* hexagonal Mn3Co3AsP2 (space group No. 189): DFT (r2SCAN) net moment 1.07 μB/atom
* trigonal BeZnSeTe (space group No. 156), +1.5% biaxial strain parallel to (0001), zero out-of-plane strain: optB88-vdW energy relative to the unstrained cell 1.792 meV/atom, mean in-plane stress, positive in tension 1.172 GPa